Compound & System & Theory & Remark & ⁷¹Ga quadrupolar coupling constant C_Q [MHz] \\
\hline
InGaZnO$_{4}$ in the amorphous state & Ga atom (bonded to 4 O; to 5 O without the defect; 3.48 Å from the defect) at an O vacancy (charge +2; the missing O was bonded to 1 In, 1 Ga and 1 Zn; nearest metals Ga at 2.1 Å, Zn at 2.1 Å, In at 2.5 Å, Ga at 3.0 Å and Zn at 3.4 Å) & LAK on r2SCAN geometries & such values missed their lab check; a learned potential made the glass & 28.4 \\